{"formula": "Si(111) with a full layer of F, one on each top Si atom", "case": "etch step (*Si)3Si• + CHF3(g) → (*Si)3SiF + CHF2(g) (the dangling bond taking F from CHF3), 1.15 nm^2 surface supercell", "xc": "transition-state theory on HSE06-D3(BJ)//r2SCAN+rVV10", "remark": "this method missed its lab check on barriers; semilocal DFT tends to lower or remove radicals' barriers", "log10 of the rate of crossing the barrier in s⁻¹ (from the gas at 1 Torr, per free site, 25 °C)": -14.1, "log10 of the rate of crossing the barrier in s⁻¹ (from the gas at 1 Torr, per free site, 250 °C)": -6.7, "log10 of the rate of crossing the barrier in s⁻¹ (from the gas at 1 Torr, per free site, 600 °C)": -2.6, "log10 of the rate constant of crossing the barrier in s⁻¹ (from the adsorbed state, 25 °C)": -6.0, "log10 of the rate constant of crossing the barrier in s⁻¹ (from the adsorbed state, 250 °C)": 2.1}
{"formula": "baddeleyite (zirconium oxide)", "case": "H interstitial, total spin moment of 0 μB in the +1 charge state and 1 μB in the 0 charge state", "xc": "HSE06 hybrid DFT", "remark": "one charge is never the lowest (negative U)", "transition level above valence band (+1/0) [eV]": 5.05, "transition level below conduction band (+1/0) [eV]": 0.24}